crystal, method, remark, result
adsorbed In monomer at a type-B step (triangular microfacet) on Hf(0001), transition-state theory on PBEsol, "the same calculation in r2SCAN+rVV10 missed its lab check on barriers; the prefactor is assumed, and may be tenfold off", rate per path of descending the step by exchange (25 °C) 1e+07 s⁻¹; rate per path of descending the step by exchange (100 °C) 1.2e+08 s⁻¹; rate per path of descending the step by exchange (250 °C) 2.1e+09 s⁻¹; rate per path of descending the step by exchange (400 °C) 1e+10 s⁻¹
a single Fe adatom at a close-packed step of Au(100), transition-state theory on RPBE with r2SCAN+rVV10's prefactor, "the same calculation in r2SCAN+rVV10 missed its lab check on barriers; the prefactor is assumed, and may be tenfold off", rate per path of descending the step by exchange (25 °C) 3.2e+10 s⁻¹; rate per path of descending the step by exchange (100 °C) 8.8e+10 s⁻¹